Simulation summary

When ZnRu$_2$Sc$_8$ (space group No. 44) is calculated with r²SCAN, the mean Bader atomic volume of scandium is 13.7 Å^3, the mean Bader atomic volume of ruthenium is 40.3 Å^3 and the mean Bader atomic volume of zinc is 35.3 Å^3.